First-principles data

SnSrP (space group P4/nmm, No. 129), Va<sub>Sr</sub><sup>0</sup>, relative to the pure elements, supercell of 24 atoms by r2SCAN (remark: doubtful: it includes the strain energy of another functional's geometry) -> formation energy E<sub>f</sub> 4.60 eV
Ga<sub>3</sub>In<sub>3</sub>S<sub>2</sub>Se<sub>4</sub> (space group Cm, No. 8) by rev-vdW-DF2 -> calculated min. direct gap 0.513 eV
CoNiGeSi (space group P21), (001) surface, 9.2 Å film by PBEsol (remark: doubtful: it includes the strain energy of another functional's geometry) -> surface energy 1.33 J m-2
TaSiC2 (space group P3m1), neutral H interstitial, 36-atom cell, from the pure elements by MACE-MPA-0 (machine-learned potential) -> formation energy E<sub>f</sub> 0.41 eV
luzonite Ga<sub>3</sub>AlAs<sub>4</sub> (space group P-43m, No. 215) by PBEsol -> formation energy -0.34 eV/atom
Ni<sub>3</sub>Co<sub>3</sub>Fe<sub>2</sub> (space group P-4m2, No. 115) by PBE -> DOS within ~0.4 eV of E<sub>F</sub> 0.855 states/eV per atom, electron spin polarization in an energy window around E<sub>F</sub> -42.03 %, maximum spin magnetic moment on a single atom 2.691 Bohr magnetons
SnSi<sub>2</sub>Ge<sub>3</sub> (space group I-4m2, No. 119), (100) face, d<sub>slab</sub> = 8.1 Å, hydrogen termination by PBEsol -> distance between the slab's top and bottom atomic planes, not counting H 6.215 Å, shortest distance between non-H atoms 2.389 Å
Sb<sub>2</sub>Te<sub>3</sub> (space group Pnma, No. 62), nanosheet, 2-layer-thick film by PBE+D3(BJ) -> electron affinity 4.07 eV
Al<sub>2</sub>Ni (space group P-3m1, No. 164), (11-20) face, thickness t = 5.6 Å by PBEsol -> DOS within ~0.2 eV of E<sub>F</sub> 0.614 states/eV per atom
LaYSc2O6 (space group Cm), (010) surface, 6.9 Å film by TPSS -> calculated energy band gap 2.86 eV
Mn2NH (space group R-3m), neutral N vacancy, 28-atom cell by PBEsol -> DOS within ~0.4 eV of E<sub>F</sub> 0.683 states/eV per atom, electron spin polarization in an energy window around E<sub>F</sub> -2.78 %, net μ<sub>spin</sub> per cell 27.03 Bohr magnetons, maximum spin magnetic moment on a single atom 1.985 Bohr magnetons
cubic SnMg<sub>2</sub>, (111) face, thickness t = 11.8 Å by PBEsol -> calculated energy band gap 0.15 eV [measured: bulk SnMg2 (antifluorite, Fm-3m): band gap 0.21 eV (298 K)]